Simulation summary

TaNb3As2Bi2 in Pmm2, #25, ε = +4.5% along [001], all other strain components zero / WC / E_strained − E_unstrained: 22.00 meV atom⁻¹ / uniaxial stress (+ tensile, − compressive): 7.303 GPa
SbNbS4 in P3m1, #156, lattice parameters set to SbVS4 values / GGA-PBEsol / DOS within ~0.2 eV of EF: 0.575 states/eV per atom
CaRuO3 in I4/mcm / HSE / net magnetic moment μ: 0.40 Bohr magnetons per atom
Ni4CaSrAs4 in C2/m, #12 / SevenNet-0 (machine-learned potential) (remark: without LO-TO splitting) / highest phonon wavenumber at q = 0 (without LO–TO splitting): 226 cm⁻¹